{"compound": "a-SiO₂ with OH coverage of 4.1 nm⁻²", "system": "Si atom (in Cl3Si2; bonded to Si, and to 3 O of the surface) of the adsorbed product of the step O-H* + (O)2Si(SiCl3)Cl* → (O)3Si(SiCl3)* + HCl (earlier: Si2Cl6 binds at O-H and loses Cl as HCl, then the grafted group loses Cl as HCl to another O-H; SiCl3 = trichlorosilyl), surface concentration Γ = 0.69 nm⁻²", "method": "PBEsol ΔSCF on r²SCAN+rVV10 geometries", "remark": "not checked against measurements; one small patch, and a learned potential made the glass; the surface is metastable, as it has a lower form; the product may have lower forms", "Si 2p3/2 core-level shift (CLS) from the line of Si with bonds to 3 Cl and to Si in gas-phase Si₂Cl₆ [eV]": -0.49}
{"compound": "bare a-Al₂O₃", "system": "Si atom (in SiH3; bonded to 3 H, and to O of the surface) of reacted SiH4 (split into SiH3 (on O) and H (on Al)), surface concentration Γ = 0.90 nm⁻²", "method": "PBEsol ΔSCF on r²SCAN+rVV10 geometries", "remark": "not checked against measurements; one small patch, and a learned potential made the glass; other products may be lower", "Si 2p3/2 binding energy shift relative to Si bonded to 4 H in gas-phase SiH₄ [eV]": 0.14}